Q: What does r²SCAN+rVV10 give for the 180° polarization domain wall on the (010) plane of orthorhombic ZrO2 (space group No. 29, Pca2_1) (tetragonal pattern retained, polar layers in registry, +1% biaxial strain perpendicular to the polar axis) (remark: not checked against measurements)?
A: The wall energy is 287.8 mJ/m², the barrier for the whole wall to move one step (with oxygen staying in its cation tetrahedron) is 14.5 mJ/m², the field that removes the barrier for the whole wall to move at 0 K (with oxygen staying in its cation tetrahedron) is 1.3 MV/cm, the change in polarization across the wall (with oxygen staying in its cation tetrahedron) is 99.8 μC/cm² and the expansion across the wall is 9 pm.

Task: estimate the LDA on r²SCAN+rVV10 geometries result for the 180° polarization domain wall on the (010) plane of orthorhombic HfO2 (space group No. 29, Pca2_1) (under -2% biaxial strain in the plane perpendicular to the polar axis, tetragonal pattern retained, polar layers displaced by ½ unit cell) (remark: not checked against measurements).
Answer: wall energy 431.6 mJ/m² and barrier for the whole wall to move one step (with oxygen staying in its cation tetrahedron) 109.0 mJ/m²

Q: What does r²SCAN+rVV10 give for the 180° polarization domain wall on the (110) plane of orthorhombic Hf0.5Zr0.5O2 (space group No. 29, Pca2_1) (with the tetragonal pattern kept and the polar layers shifted by half a cell, cations ordered in planes that alternate along b) (remark: not checked against measurements; the cell's two walls differ)?
A: The wall energy is 396.1 mJ/m², the barrier for the whole wall to move one step (with oxygen staying in its cation tetrahedron) is 27.4 mJ/m² and the field that removes the barrier for the whole wall to move at 0 K (with oxygen staying in its cation tetrahedron) is 1.7 MV/cm.